crystal & symmetry & functional & result \\
\hline
In$_7$Pt$_2$Ce & I4/mmm, #139 & r2SCAN & mean Bader basin volume (Ce) 22.0 Å³; mean Bader basin volume (Pt) 25.7 Å³; mean Bader basin volume (In) 22.9 Å³ \\
AuGeTeO$_6$ & C2/c, #15 & r2SCAN & mean Bader basin volume (Au) 18.6 Å³; mean Bader basin volume (Ge) 6.2 Å³; mean Bader basin volume (Te) 8.7 Å³; mean Bader basin volume (O) 12.8 Å³ \\
In$_4$MnCuS$_8$ & R3m, #160 & r2SCAN & mean Bader basin volume (Cu) 15.1 Å³; mean Bader basin volume (Mn) 10.8 Å³; mean Bader basin volume (In) 15.9 Å³; mean Bader basin volume (S) 26.2 Å³ \\
Bi2TeSe2 & Immm & r²SCAN+rVV10 & mean Bader basin volume (Bi) 24.6 Å³; mean Bader basin volume (Te) 46.1 Å³; mean Bader basin volume (Se) 35.3 Å³ \\
Zn$_2$Zr$_4$N & Fd$\bar{3}$m, #227 & r2SCAN & mean Bader basin volume (Zr) 16.6 Å³; mean Bader basin volume (Zn) 20.6 Å³; mean Bader basin volume (N) 12.7 Å³ \\
Zr$_4$CTe$_5$ & C2/m, #12 & r²SCAN+rVV10 & mean Bader basin volume (Zr) 14.6 Å³; mean Bader basin volume (C) 17.4 Å³; mean Bader basin volume (Te) 34.6 Å³ \\
NaYTe2 & R-3m & r²SCAN+rVV10 & mean Bader basin volume (Na) 10.1 Å³; mean Bader basin volume (Y) 16.4 Å³; mean Bader basin volume (Te) 49.0 Å³ \\
BaNi2Zn & Pmma & r2SCAN & mean Bader basin volume (Ba) 27.7 Å³; mean Bader basin volume (Ni) 14.5 Å³; mean Bader basin volume (Zn) 24.3 Å³ \\
sodium perrhenate (NaReO$_4$) & I4$_1$/a, #88 & r2SCAN & mean Bader basin volume (Na) 8.8 Å³; mean Bader basin volume (Re) 10.4 Å³; mean Bader basin volume (O) 15.9 Å³ \\
InTlFr$_2$Br$_6$ & Fm$\bar{3}$m, #225 & r²SCAN+rVV10 & mean Bader basin volume (Fr) 47.4 Å³; mean Bader basin volume (Tl) 28.4 Å³; mean Bader basin volume (In) 15.0 Å³; mean Bader basin volume (Br) 40.5 Å³ \\
Zr3VS8 & R-3m & r²SCAN+rVV10 & mean Bader basin volume (Zr) 12.2 Å³; mean Bader basin volume (V) 9.2 Å³; mean Bader basin volume (S) 27.6 Å³ \\
Ga$_9$Sr$_5$ & R$\bar{3}$m, #166 & r2SCAN & mean Bader basin volume (Sr) 20.4 Å³; mean Bader basin volume (Ga) 25.8 Å³ \\
Zr$_2$TeS$_3$ & C2/m, #12 & r²SCAN+rVV10 & mean Bader basin volume (Zr) 13.0 Å³; mean Bader basin volume (Te) 38.2 Å³; mean Bader basin volume (S) 29.6 Å³ \\
Cl9 Cs3 Mn2 Zn1 & No. 160 & r²SCAN+U+rVV10 & mean Bader basin volume (Cs) 35.7 Å³; mean Bader basin volume (Zn) 10.3 Å³; mean Bader basin volume (Mn) 11.0 Å³; mean Bader basin volume (Cl) 29.2 Å³ \\
Al$_2$Cu$_2$PdFeTi$_2$ & P$\bar{4}$m2, #115 & r2SCAN & mean Bader basin volume (Ti) 10.0 Å³; mean Bader basin volume (Fe) 18.1 Å³; mean Bader basin volume (Pd) 22.0 Å³; mean Bader basin volume (Cu) 16.1 Å³; mean Bader basin volume (Al) 8.7 Å³ \\
RhPt2Zn3 & P4/mmm & r2SCAN & mean Bader basin volume (Rh) 16.1 Å³; mean Bader basin volume (Pt) 18.3 Å³; mean Bader basin volume (Zn) 10.0 Å³ \\